Simulation summary

| formula | symmetry | case | theory | remark | result |
|---|---|---|---|---|---|
| Sb2SSeTe | C2/m | sheet, 3 layers | r2SCAN+D3(BJ) | - | cleavage energy 0.29 J/m2 |
| GeTe₂(001) | C2/c, No. 15 | 17.2 Å thick layer | AM05 | doubtful: it includes the strain energy of another functional's geometry | surface energy 0.31 J/m2 |